DFT results

Calculations on ZrHfZnN3 [R3m] with DFT-r2SCAN (remark: the magnetic order is undecided) yield a magnetic moment of 0.1 μB/atom.

With r2SCAN+rVV10, we obtain for HgSbO3 [P-31m] a magnetic moment of 0.0 μB/atom.